Within HSE06, monoclinic TaLa2NaO6 in P2_1/c (-2.4% biaxial strain in the (010) plane, other dimensions held) is found to have a calculated smallest direct gap of 5.855 eV, an energy relative to the unstrained cell of 12.64 meV/atom and a mean in-plane stress, positive in tension of -6.504 GPa.

Within PBE0, tetragonal Al4SbAsBi2 in I-4 is found to have a calculated smallest direct gap of 1.746 eV.